First-principles data

## Nb₆WPd [I4/mmm, No. 139], Ti dopant on a Nb site (TiNb) (next to 12 Nb, 1 Pd and 1 W), 1 of 24 replaced
HSE06 results
density of states within about 0.4 eV of the Fermi level: 0.633 states/eV per atom

## Mg₂AuGa₂ [C2/m, No. 12], Cu dopant on an Au site (CuAu), 1 of 6 replaced
HSEsol results
density of states within about 0.4 eV of the Fermi level: 0.262 states/eV per atom

## Nb₆VPt [I4/mmm, No. 139], neutral vacant Pt site (Va_Pt), calculated in a cell of 32 atoms
HSE06 results
density of states within about 0.4 eV of the Fermi level: 0.792 states/eV per atom

## CaScHf₂N₄ [Imma, No. 74]
PBEsol results
density of states within about 0.4 eV of the Fermi level: 0.164 states/eV per atom

## Ti₇Bi [I4/mmm, No. 139], neutral vacant Ti site (VTi) (next to 2 Bi and 10 Ti), calculated in a cell of 32 atoms
r²SCAN+SOC results
density of states within about 0.4 eV of the Fermi level: 1.234 states/eV per atom

## BaCa₃Pd₈ [P3m1, No. 156], neutral N interstitial defect (Nᵢ), calculated in a cell of 36 atoms
HSE06 results
density of states within about 0.4 eV of the Fermi level: 0.258 states/eV per atom

## InCr₄CoSe₈ [F4̄3m, No. 216]
PBEsol results
density of states within about 0.4 eV of the Fermi level: 0.432 states/eV per atom
spin polarisation near the Fermi level: 75.17 %
largest spin moment on one atom: 2.870 μB

## WC-type ZrSe, neutral Se-on-Zr antisite (SeZr), calculated in a cell of 54 atoms
LDA results
density of states within about 0.4 eV of the Fermi level: 0.308 states/eV per atom

## Nb₄MoGe₃ [C2/c, No. 15]
HSE12s results
density of states within about 0.4 eV of the Fermi level: 0.475 states/eV per atom

## Ta2AlC MAX phase [P63/mmc]
HSEsol results
density of states within about 0.4 eV of the Fermi level: 0.262 states/eV per atom

## Ta3Nb2 [I4/mmm], Hf substituting for Ta (next to 4 Nb and 4 Ta), 1 in 15
MS-PBEl results
density of states within about 0.4 eV of the Fermi level: 1.361 states/eV per atom

## Pt₄SSe₅Te₂ [P1, No. 1]
r²SCAN results
density of states within about 0.4 eV of the Fermi level: 0.265 states/eV per atom

## MgTi2Rh3 [P4/mmm]
HISS results
density of states within about 0.4 eV of the Fermi level: 0.443 states/eV per atom

## PtGaSi [F4̄3m, No. 216]
AM05 results
density of states within about 0.4 eV of the Fermi level: 0.312 states/eV per atom

## BaRuIn₃ [Pm3̄m, No. 221], neutral vacant In site (VIn), calculated in a cell of 40 atoms
MS-PBEl results
density of states within about 0.4 eV of the Fermi level: 0.574 states/eV per atom

## Ta5VC3 [P3m1], neutral V vacancy, 36-atom cell
PBEsol results
density of states within about 0.4 eV of the Fermi level: 0.415 states/eV per atom